Calculated properties

- conversion of adsorbed Ir(CH₂CHCH₂)₃ and adsorbed oxygen into adsorbed Ir(CH₂CHCH₂)₂ and adsorbed CH₂CH(CH₂)O on Ir(111): harmonic transition-state theory on rev-vdW-DF2 (remark: this method missed its lab check on barriers; only an estimate, as no saddle converged) log10 of the forward rate constant in s⁻¹ (200 °C, per site at unit coverages) 6.9, log10 of the forward rate constant in s⁻¹ (300 °C, per site at unit coverages) 7.8, log10 of the forward rate constant in s⁻¹ (400 °C, per site at unit coverages) 8.5, log10 of the backward rate constant in s⁻¹ (300 °C, per site at unit coverages) -14.8
- the reaction MoBr* + H* → Mo* + HBr* on Mo(110): harmonic transition-state theory on rev-vdW-DF2 (remark: this method missed its lab check on barriers; only an estimate, as no saddle converged) log10 of the forward rate constant in s⁻¹ (200 °C, per site at unit coverages) -10.2, log10 of the forward rate constant in s⁻¹ (300 °C, per site at unit coverages) -5.9, log10 of the forward rate constant in s⁻¹ (400 °C, per site at unit coverages) -2.9
- reaction Ru(dmpd)* + O* → Ru* + CH3C(CH2)CHC(CH3)CH2O* on Ru(10-11), dmpd: 2,4-dimethylpentadienyl: harmonic transition-state theory on rev-vdW-DF2 (remark: this method missed its lab check on barriers; the saddle is only one stage's, and another may be higher; a much lower path may exist; DFT didn't follow the whole path) log10 of the forward rate constant in s⁻¹ (200 °C, per site at unit coverages) -18.9, log10 of the forward rate constant in s⁻¹ (300 °C, per site at unit coverages) -13.1, log10 of the forward rate constant in s⁻¹ (400 °C, per site at unit coverages) -9.0, log10 of the backward rate constant in s⁻¹ (300 °C, per site at unit coverages) -3.1
- dissociation of adsorbed POF₃ into adsorbed PF₃ and O on Rh(111): harmonic transition-state theory on rev-vdW-DF2 (remark: this method missed its lab check on barriers) log10 of the forward rate constant in s⁻¹ (200 °C) 11.9, log10 of the forward rate constant in s⁻¹ (300 °C) 12.1, log10 of the forward rate constant in s⁻¹ (400 °C) 12.3, log10 of the backward rate constant in s⁻¹ (300 °C, per site at unit coverages) 4.9, log10 of the reaction probability per collision from the gas (300 °C) -0.7
- the reaction CH3CN* → CH2CN* + H* on N/Ti-terminated TiN(100): harmonic transition-state theory on optB88-vdW//rev-vdW-DF2 (remark: the same calculation in rev-vdW-DF2 missed its lab check on barriers) log10 of the forward rate constant in s⁻¹ (200 °C) 1.7, log10 of the forward rate constant in s⁻¹ (300 °C) 3.5, log10 of the forward rate constant in s⁻¹ (400 °C) 4.7, log10 of the backward rate constant in s⁻¹ (300 °C, per site at unit coverages) 3.3, log10 of the reaction probability per collision from the gas (300 °C) -5.8
- bond cleavage in SiH₃Cl* giving SiH₂Cl* + H* on Si-terminated C54-TiSi₂(111) after preadsorption of 10.3 Cl atoms nm⁻², lateral cell area: 1.36 nm²: harmonic transition-state theory on r2SCAN+rVV10//rev-vdW-DF2 (remark: the same calculation in rev-vdW-DF2 missed its lab check on clean surfaces' barriers; the surface itself rearranges; the layer rearranges into a lower form than its reference; the layer has a lower arrangement that the search missed; counts from the reactant's rearranged layer; the top may be too high, as its layer is in a higher form than the reactant's; may include a further rebuilding of the surface) log10 of the forward rate constant in s⁻¹ (200 °C) -3.7, log10 of the forward rate constant in s⁻¹ (300 °C) -1.2, log10 of the forward rate constant in s⁻¹ (400 °C) 0.7